First-principles data

* Fe<sub>3</sub>CoB<sub>4</sub> (iron cobalt boride) [Pm, #6], +2% axial strain along [001] at fixed cross-section: PBE mean NN distance 1.965 Å, shortest bond length from B to its first coordination sphere 1.797 Å, longest B bond length in the first coordination shell 1.805 Å
* intermetallic FeCoPd<sub>2</sub> [Fm-3m, #225], constrained to the FeCoMn<sub>2</sub> lattice: PBEsol mean NN distance 2.415 Å, average Pd-site bond length (8 nearest neighbors) 2.415 Å